PBEsol ΔSCF on r2SCAN geometries predicts that a Ta atom (bonded to 6 N at 1.85 to 2.66 Å; bonded to the added N; 0.3 Å outside the electrode's outer plane) at N on O's site (2.1 Å into the amorphous HfO2 from the electrode's outer plane) in a stack of TaN(001)/a-HfO2/TaN(001) MIM structure with 4.8 added oxygen atoms per nm² (remark: atoms' shifts narrowly missed their lab check; one small model of the interface; the stack has a lower, rebuilt form; includes a wider rearrangement of the stack) has an offset of the solid's Fermi-referenced Ta 4f binding energy from the vacuum-referenced Ta 4f ionization energy of gaseous TaF5 of -11.13 eV, a ΔE_B(Ta 4f) relative to the electrode-interior average without the defect of 0.26 eV, a Ta 4f initial-state shift with respect to the average binding energy in the electrode interior of the defect-free stack of -0.05 eV and a core-hole relaxation part of the Ta 4f chemical shift with respect to the average line inside the electrode in the pristine structure of 0.31 eV.